Calculated properties

r²SCAN gives La3Zn3Ga8 [C2/m] a mean Bader basin volume (La) of 22.5 Å³, a mean Bader basin volume (Zn) of 17.7 Å³ and a mean Bader basin volume (Ga) of 20.2 Å³.
r²SCAN predicts that HfNbZn₄ intermetallic [F4̄3m] has a mean Bader basin volume (Hf) of 15.5 Å³, a mean Bader basin volume (Nb) of 18.1 Å³ and a mean Bader basin volume (Zn) of 14.8 Å³.
r²SCAN gives Ba₂CuAu intermetallic [Pmc2₁] a mean Bader basin volume (Ba) of 32.5 Å³, a mean Bader basin volume (Cu) of 29.4 Å³ and a mean Bader basin volume (Au) of 37.1 Å³.
r²SCAN predicts that the hafnium titanium arsenide HfTi₂As₂ [P4/mbm] has a mean Bader basin volume (Hf) of 18.0 Å³, a mean Bader basin volume (Ti) of 11.3 Å³ and a mean Bader basin volume (As) of 21.9 Å³.
r²SCAN+U gives LaCuNb2O7Cl [P4/mmm] a mean Bader basin volume (La) of 17.0 Å³, a mean Bader basin volume (Cu) of 11.2 Å³, a mean Bader basin volume (Nb) of 9.3 Å³, a mean Bader basin volume (O) of 14.1 Å³ and a mean Bader basin volume (Cl) of 29.9 Å³.
r²SCAN+rVV10 gives C14H12N2O8 [P-1] a mean Bader basin volume (C) of 8.2 Å³, a mean Bader basin volume (H) of 3.7 Å³, a mean Bader basin volume (O) of 16.2 Å³ and a mean Bader basin volume (N) of 12.6 Å³.
r²SCAN gives Y₃CuAl₃Sn₂ intermetallic [P6̄2m] a mean Bader basin volume (Y) of 16.7 Å³, a mean Bader basin volume (Cu) of 22.1 Å³, a mean Bader basin volume (Al) of 17.9 Å³ and a mean Bader basin volume (Sn) of 35.2 Å³.
r²SCAN gives Sc₅Rh₄Au intermetallic [P4/mmm] a mean Bader basin volume (Sc) of 10.3 Å³, a mean Bader basin volume (Rh) of 23.4 Å³ and a mean Bader basin volume (Au) of 26.0 Å³.